Simulation summary

Within HSE, ilmenite-type ZnSiO3 [R-3] (+2.4% uniaxial strain along [0001]) is found to have a mean transverse normal strain of -0.299 %. Within r²SCAN, Mg7Se5Te2 [R3m, rhombohedral] (-1% uniaxial strain along [11-20]) is found to have a mean transverse normal strain of 0.322 %.